formula  system  theory  remark  result
amorphous SiO2 with 4.1 OH per nm²  dichlorobis(cyclopentadienyl)hafnium adsorbed on a full inhibitor layer of bis(dimethylamino)dimethylsilane (bound by SiMe2(NMe2)2 + H* → SiC4H12N* + C2H7N; 2.1 per nm²), 1.45 nm² cell, gas at 10 Pa  transition-state theory on ωB97M-V//r2SCAN+rVV10  not checked against measurements; one patch of a glass that a learned potential made; the slab has a lower form; with estimated vibrations  log10 θ_mol,eq (fractional, non-reactive) at 250 °C -5.1
free-standing monolayer phosphorene with an Al adatom  -  dielectric-dependent range-separated hybrid r2SCAN  -  upper limit of the stable charge-state range 1 e; most negative stable charge state -1 e
hydrogenated a-Si containing 10 atomic percent hydrogen (represented by H12Si108)  one CO2 molecule  r2SCAN+rVV10  not checked against measurements; a learned potential made the glass; for the intact gas, which may also react with the glass; may be too low, as a cell with no path isn't counted  barrier to permeation (highest point of the easiest path through the glass, relative to the free gas, median from one cell) 1.44 eV; barrier to permeation with zero-point energy (highest point of the easiest path through the glass, relative to the free gas, median from one cell) 1.47 eV; barrier to diffusion (highest point of the easiest path through the glass, relative to the lowest site, median from one cell) 1.35 eV; barrier to diffusion with zero-point energy (highest point of the easiest path through the glass, relative to the lowest site, median from one cell) 1.35 eV
HF adsorbed on Si(100)-(2×1), with one OH and one H on each dimer, and every OH on the same side of the row  coverage 0.85 per nm², intact  CCSD(T)-corrected RPA+rSE//r2SCAN+rVV10  not checked against measurements  ΔE_ads (negative means binding) -0.64 eV